Simulation summary

Co₂CaGeP in I4mm | BLYP (remark: doubtful: it includes the strain energy of another functional's geometry) | formation enthalpy: -0.6 eV atom⁻¹
rock-salt LaO in Fm-3m | CHGNet 0.3.0 (machine-learned potential) | cell volume per atom: 17 Å3/atom
SnTiO₄ in I4₁/amd, lattice parameters set to HfSnO₄ values | PET-MAD-S 1.6 (machine-learned potential) | frequency of the lowest Γ-point optical mode (negative values denote imaginary frequencies): -145.1 cm-1
ZrYF₆ in Fm3̄m, +0.5% [110] uniaxial strain | PET-OMAD-S (machine-learned potential) (remark: without LO-TO splitting) | highest Γ-point phonon frequency: 573 cm-1